Simulation summary

1. wurtzite-structure AlN containing 16.7 at.% calcium and 8.33 at.% tantalum relative to total cations, fully relaxed, single Al36Ca8Ta4N48 SQS: HSE06 longitudinal sound speed along c at open circuit 8.29 km/s
2. wurtzite AlN co-doped with Be on 2.08% of cation sites and O on 2.08% of anion sites, fully relaxed, single Al47BeN47O SQS: PBEsol longitudinal sound speed along c at open circuit 10.84 km/s
3. wurtzite-structure AlN containing 4.17 at.% calcium and 4.17 at.% titanium relative to total cations, fully relaxed, single Al44Ca2Ti2N48 SQS: HSE06 longitudinal sound speed along c at open circuit 10.49 km/s
4. wurtzite Al0.75Sc0.25N with Be on 4.17% of the cation sites and O on 4.17% of the anion sites, stress-free, one quasi-random Al34Sc12Be2N46O2 cell: PBEsol longitudinal sound speed along c at open circuit 8.98 km/s
5. wurtzite-structure GaN containing 4.17 at.% zinc and 4.17 at.% silicon relative to total cations, fully relaxed, single Ga44Zn2Si2N48 SQS: PBEsol (remark: not checked against measurements) longitudinal sound speed along c at open circuit 8.02 km/s
6. wurtzite-structure GaN containing 2.08 at.% lithium and 4.17 at.% zirconium relative to total cations, fully relaxed, single Ga45Zr2LiN48 SQS: r2SCAN+rVV10 (remark: not checked against measurements) longitudinal sound speed along c at open circuit 7.84 km/s
7. wurtzite AlN containing 33.3 at.% lanthanum relative to total cations, (0001)-oriented film at -1% biaxial strain, single Al32La16N48 special quasirandom structure: LDA (remark: not checked against measurements) longitudinal sound speed along c at open circuit 7.09 km/s
8. wurtzite-structure AlN containing 25 at.% calcium and 25 at.% zirconium relative to total cations, fully relaxed, single Al24Ca12Zr12N48 SQS: r2SCAN+rVV10 longitudinal sound speed along c at open circuit 7.18 km/s